DFT results

Hf2TiN2 (space group C2/m)
functional: r²SCAN
shear modulus of elasticity: 133 GPa
elastic modulus (E): 331 GPa

Y₂Mo₄O₁₅ (space group P2₁/c)
functional: r²SCAN
shear modulus of elasticity: 28 GPa
elastic modulus (E): 71 GPa

MgV₂S₄ (space group Pnnm)
functional: r²SCAN+rVV10
shear modulus of elasticity: 57 GPa
elastic modulus (E): 136 GPa

BaCeAs₂ (space group R3̄m)
functional: r²SCAN+rVV10
shear modulus of elasticity: 32 GPa
elastic modulus (E): 81 GPa